HSE06 hybrid DFT run on ordered Hf0.5Zr0.5O2 (space group Pc), vacancy–La complex (VO–LaZr), polar orthorhombic phase, Hf and Zr in alternate (001) planes, charge 0, spin 1/2, on the O site with 1 Hf and 2 Zr at a mean 2.11 Å, about C1 symmetry, nucleus: O with 2 Zr at 2.11 to 2.34 Å and 2 Hf at 2.16 to 2.20 Å, 2.2 Å from the atom with the most spin finished: atomic p spin population ρp (PAW sphere) = 0.020 electrons
HSE06 hybrid DFT run on monoclinic hafnia (space group P21/c), Nb–C complex (NbHf–CO), charge +2, spin 1/2, on the O site with 3 Hf at a mean 2.08 Å, about C1 symmetry, nucleus: O with 3 Hf at 2.05 to 2.11 Å, 2.8 Å from the atom with the most spin finished: atomic p spin population ρp (PAW sphere) = 0.013 electrons